Calculated properties

RPBE on rescaled r2SCAN geometries gives P trapped at a vacancy of Si in TiSi2 in Cmcm (the lowest of the inequivalent Si sites) (remark: not checked against measurements; the lowest interstitial has a host atom off its site, which may take a high barrier to reach; in the undisturbed crystal it would dissolve less, bind to vacancies more strongly and perhaps move faster) a log10 of the vacancies per host atom needed to trap half of the P (100 °C) of -66.2, a log10 of the vacancies per host atom needed to trap half of the P (400 °C) of -36.6 and a log10 of the vacancies per host atom needed to trap half of the P (800 °C) of -22.8.
r2SCAN meta-GGA predicts that an O vacancy with one H 2.5 Å away (charge 0; as H on metal; the missing O was bonded to 1 Ga and 2 Zn; the metals nearest to the vacant site are Ga at 1.7 Å, Zn at 1.8 Å, Zn at 2.2 Å, Ga at 3.5 Å and Zn at 3.6 Å) in low-density a-InGaZnO$_4$ model with ρ = 5.24 g·cm⁻³ (remark: not checked against measurements; a learned potential made the glass; this form is never the stable one in HSE06) has a standard deviation of the whole ESR pattern from In, Ga and H hyperfine splittings of 41.6 mT, a standard deviation of the whole ESR pattern from In, Ga and H hyperfine splittings (without the nucleus that adds most) of 6.6 mT and a participation ratio of the spin (as a share of a cell of about 170 atoms) of 0.046.
LAK on r2SCAN geometries predicts that an In atom (bonded to 6 O at 2.11 to 2.27 Å) (the lower in coupling of 2 such) in a-In-Zn-O (cation ratio In:Zn = 1:2) (defect-free, quenched sample 3) (remark: such values missed their lab check, which had only other elements; a learned potential made the glass; the sign means little, as η is near 1) has a quadrupole coupling C_Q of ¹¹⁵In of 60 MHz.
r2SCAN+rVV10 predicts that the band of the O-H stretch of OH bonded to Hf (one mode per cell) at the reacting site before the step O-H* + MoOCl4 → O-MoOCl3* + HCl on hydroxylated m-HfO$_2$($\bar{1}$11) (2.3 terminal OH and 2.3 μ-OH per nm²) (1.3 nm² cell) (remark: other bonds also changed, which the equation doesn't show) has a mean length of the stretching bonds of 0.961 Å and a Cartesian force constant between the bond's two atoms (along the bond) of 49.7 eV/Å².
HSE06//r2SCAN+rVV10 predicts that the removal of one surface atom as SiI(g) on Si(110):H, one H on each top Si atom, after substituting I for 9.6 H per nm² (1.25 nm² cell) (remark: not checked against measurements; a rebuilt layer, which a real surface needn't reach; an upper bound) has a removal energy (at the easiest site found, with any ligands taken from the surface) of 4.42 eV.
harmonic transition-state theory on optB88-vdW//rev-vdW-DF2 gives Ru(CH$_2$CHCHCH$_2$)(CO)$_2$(ads) → Ru(CO)$_2$(ads) + CH$_2$CHCHCH$_2$(ads) on Ru(0001) (remark: the same calculation in rev-vdW-DF2 missed its lab check on barriers; a ligand is bound by another atom than usual; the saddle has no imaginary mode on a rigid slab) a log10 of the backward rate constant in s⁻¹ (300 °C, per site at unit coverages) of 8.4.
r2SCAN+rVV10//rev-vdW-DF2 gives Al(CH$_3$)Cl$_2$* → Al(CH$_3$)Cl* + Cl* on Al-precovered Al/Co-terminated CoAl(110) (13.2 Al/nm²) (0.91 nm² cell) (remark: the same calculation in rev-vdW-DF2 missed its lab check on clean surfaces' barriers; the saddle has no imaginary mode on a rigid slab; the slab's lower magnetic state isn't used; a reactant or product has no intact minimum; further bonds break past the saddle) an energy of the transition state relative to the gas-phase reactant of -1.95 eV.
RPBE gives Au diffusion along the Rh(111)/Al-terminated α-Al$_2$O$_3$(0001) coincidence interface (matched at 3:1 surface cells, rotated by 30°, Al2O3 strained by -2.2% and -2.2%) (remark: the same calculation in r2SCAN missed its lab check; an idealized interface; the cell's two interfaces act on each other across the thin layer) a migration barrier of the pair of substitutional Au and a vacancy on Rh sites (along [-101]) of 1.60 eV and a migration barrier of the pair of substitutional Au and a vacancy on Rh sites (along [1-21]) of 1.60 eV.
rev-vdW-DF2 on r2SCAN+rVV10 geometries predicts that the reaction Si-H + HCl → Si-Cl + H2 of one molecule with one Si-H bond in hydrogenated amorphous silicon, with 10% H (modelled as H12Si108) (lowest found in a search over such bonds) (remark: barely checked against measurements; a learned potential made the glass; some cells of the glass have a lower form; probably about 0.2 eV too low, to judge by coupled cluster on molecules; a higher saddle may lie on the way) has a transition-state energy (relative to the free gas and the empty glass) of 0.44 eV.
r2SCAN+rVV10 predicts that acetic acid adsorbed on α-cristobalite SiO2(101) with 4.9 NH2 per nm² (coverage 0.61 per nm², intact) (remark: not checked against measurements; the surface is metastable, as it has a lower form) has an adsorption energy (negative if bound) of -0.79 eV.
r2SCAN with semicore states predicts that a Zn atom (bonded to 4 O at 1.94 to 2.13 Å) in a-In-Zn-O (cation ratio In:Zn = 1:5) (defect-free, quenched sample 5) (remark: such values missed their lab check; a learned potential made the glass) has a quadrupole coupling C_Q of ⁶⁷Zn of 27.2 MHz.
r2SCAN-D4/SMD//B3LYP-D4 gives the aqueous cleavage of the In-N bond of In(OH)2(H2O)-NHIn(OH)2(H2O) (a cluster model of InN) by water (3 further explicit waters, in pure water, hydrolysis) (remark: this method missed its lab check; the change with temperature is unreliable; the metal has fewer neighbors than in many solids, so may react far more easily than its film; the metal may hold too few waters; ωB97M-V's barriers on metals are below measured ones; forms with a further bridge, which can be much lower, were left out) a log10 of the Eyring rate per bond in s⁻¹ (80 °C, in pure water) of 5.2 and a log10 of the Eyring rate per bond in s⁻¹ (160 °C, in pure water) of 6.4.
PBEsol on r2SCAN geometries gives Al on Ti's site (in the electrode's outer plane; nearest its centre are Al at 0.0 Å, O at 1.8 Å and N at 2.1 Å) in a stack of O-enriched TiN(001)/monoclinic HfO$_2$(010)/TiN(001) heterostructure (O excess of 7.5 nm⁻²) (remark: atoms' shifts narrowly missed their lab check; one small model of the interface) an initial-state O 1s binding-energy shift caused by the defect (one atom 1.8 Å from the defect's centre) of -0.37 eV, an initial-state N 1s binding-energy shift caused by the defect (one atom 2.1 Å from the defect's centre, the 3rd highest in value of 3 sorts there) of -0.29 eV, an initial-state N 1s binding-energy shift caused by the defect (one atom 2.1 Å from the defect's centre, the 2nd highest in value of 3 sorts there) of -0.22 eV, an initial-state N 1s binding-energy shift caused by the defect (one atom 2.1 Å from the defect's centre, the highest in value of 3 sorts there) of -0.15 eV, an initial-state N 1s binding-energy shift caused by the defect (one atom 2.2 Å from the defect's centre) of -0.18 eV and an initial-state N 1s binding-energy shift caused by the defect (one atom 2.4 Å from the defect's centre) of -0.28 eV.
r2SCAN ΔSCF on r2SCAN+rVV10 geometries gives an N atom (in Cl3H5HfN3Ti; bonded to 2 H and Hf; donating an H bond to N) of the adsorbed product of the step Hf-N-H* + TiCl4 → Hf-N-TiCl3* + HCl (earlier: HfCl4 binds at N-H and loses Cl as HCl, then NH3 replaces the grafted group's Cl with NH2, releasing HCl (three times)) on β-Si$_3$N$_4$(0001) (6.0 NH$_2$/nm², 6.0 NH/nm²) (coverage 0.67 per nm²) (remark: its lab check passed, but had no case like this; the product may have lower forms) a core-level N 1s binding energy (from the vacuum level of the adsorbate-free surface, calibrated to one measured line) of 401.02 eV, a core-level N 1s binding-energy shift (relative to the substrate's own line) of 0.60 eV, an initial-state part of the N 1s shift (relative to the substrate's own line) of 0.07 eV and a final-state (screening) part of the N 1s shift (relative to the substrate's own line) of 0.53 eV.
RPBE on r2SCAN geometries gives a substitutional W impurity at the Mo site (WMo) in molybdenum monocarbide (MoC) in P$\bar{6}$m2 (rich limits set by the pure elements or spontaneous vacancies, ignoring other compounds) (remark: not checked against measurements) a solution energy (Mo-rich, W from bulk W) of -0.03 eV and a solution energy (C-rich, W from bulk W) of -0.40 eV.
PW6B95-D3(BJ)//ωB97X-D3(BJ) gives the reactant complex of the gas-phase abstraction Pt(acac)2 + NH2 → Pt(CH3C(O)CHC(CH2)O)(acac) + NH3 (doublet; acac: acetylacetonate) (remark: not checked against measurements) an enthalpy at 298 K relative to the separated reactants of -14.4 kJ/mol.